DFT results

crystal & space group & method & formation energy [eV per atom] \\
\hline
Ta2AuSi & P4/mmm, no. 123 & PBEsol & -0.23 \\